Computed values

Formula  Case  Method  Remark  A_iso(¹⁷⁷Hf) [MHz]  Dipolar ¹⁷⁷Hf hyperfine coupling constant T (A∥ = a_iso + 2T) [MHz]
monoclinic HfO₂  Si substitutional on Hf paired with a Hf vacancy, charge -3, spin 1/2, about C1 symmetry, nucleus: Hf with 7 O at 2.02 to 2.26 Å, 3.65 Å from the atom with the most spin  DD-PBE0 on HSE06 geometries  the isotropic part lacks core polarization  -1.74  0.08